Computed values

r2SCAN molecular dynamics predicts that one impact of a neutral 50 eV Ar atom on rearranged form of amorphous SiO2 with F (incident along the normal, aimed at a point 0.1 Å from the highest Si atom, on a line that passes 0.89 Å from F 0.8 Å above the top and 0.10 Å from Si 0.4 Å below the top, slab at 0 K, depths below the host's highest atom, negative above it) (remark: one trajectory, not a mean; a learned potential made the glass) has a depth of the projectile (at 0.8 fs) of -3.96 Å, a depth of the projectile (at 5 fs) of -3.31 Å, a depth of the projectile (at 9.2 fs) of -2.67 Å, a depth of the projectile (at 13.6 fs) of -2.02 Å, a depth of the projectile (at 18.7 fs) of -1.40 Å and a depth of the projectile (at 24.7 fs) of -0.89 Å. r2SCAN molecular dynamics predicts that one impact of a neutral 25 eV He atom on rearranged configuration of F- and NH-bearing amorphous Si3N4 (perpendicular incidence, path 1.77 Å from H lying 0.7 Å above the top and 1.30 Å from N lying at the top itself, slab temperature 0 K, depths referenced to the highest host atom, positive downward) (remark: one trajectory, not a mean; a learned potential made the glass) has a depth of the projectile (at 0.4 fs) of -2.82 Å, a depth of the projectile (at 2.2 fs) of -2.17 Å, a depth of the projectile (at 4.1 fs) of -1.52 Å, a depth of the projectile (at 6 fs) of -0.87 Å, a depth of the projectile (at 8.1 fs) of -0.23 Å and a depth of the projectile (at 10.3 fs) of 0.39 Å. r2SCAN molecular dynamics predicts that one impact of a neutral 50 eV Ar atom on Si(100)-(2×1) with H-saturated dimers (1 H on each dimer Si) (perpendicular incidence, path 0.35 Å from H lying 1.4 Å above the top and 0.28 Å from Si lying at the top itself, slab temperature 0 K, depths referenced to the highest host atom, positive downward) (remark: one trajectory, not a mean) has a depth of the projectile (at 0.8 fs) of -4.32 Å, a depth of the projectile (at 5 fs) of -3.67 Å, a depth of the projectile (at 9.2 fs) of -3.02 Å, a depth of the projectile (at 13.5 fs) of -2.37 Å, a depth of the projectile (at 18 fs) of -1.74 Å and a depth of the projectile (at 23.1 fs) of -1.12 Å. r2SCAN molecular dynamics gives one impact of a neutral 50 eV Ar atom on Mo(110) + 0.5 ML O (3-fold hollow, 2×1) (incident at 90° to the surface plane, undeflected path 0.72 Å from O and 0.97 Å from Mo, respectively 1.1 Å above and 0.1 Å below the highest host atom, depth positive below that atom, target temperature 0 K) (remark: one trajectory, not a mean) a depth of the projectile (at 0.8 fs) of -4.34 Å, a depth of the projectile (at 5 fs) of -3.69 Å, a depth of the projectile (at 9.2 fs) of -3.04 Å, a depth of the projectile (at 13.6 fs) of -2.39 Å, a depth of the projectile (at 18.5 fs) of -1.76 Å and a depth of the projectile (at 26 fs) of -1.14 Å. r2SCAN molecular dynamics gives one impact of a neutral 50 eV Ar atom on uncovered W(110) substrate (target at 0 K, bombarded at 55° to the normal, line of incidence 1.28 and 1.59 Å from two W atoms in the top surface plane, depth zero at the highest host atom, negative on the vacuum side) (remark: one trajectory, not a mean) a depth of the projectile (at 102.4 fs) of -4.34 Å. r2SCAN molecular dynamics predicts that one impact of a neutral 25 eV He atom on fluorinated monoclinic HfO2(-111) at a coverage of 18.3 F nm⁻² (normal incidence, aim point 0.1 Å from the highest-lying Hf, line–atom distances 0.54 Å (F, 1.8 Å above top) and 0.10 Å (Hf, at top), 0 K slab, depth = distance below the highest host atom, negative when above) (remark: one trajectory, not a mean) has a depth of the projectile (at 11.7 fs) of -1.99 Å, a depth of the projectile (at 13.9 fs) of -1.88 Å, a depth of the projectile (at 22.7 fs) of -1.61 Å, a depth of the projectile (at 31.9 fs) of -1.93 Å, a depth of the projectile (at 38.7 fs) of -2.72 Å and a depth of the projectile (at 47.6 fs) of -3.94 Å.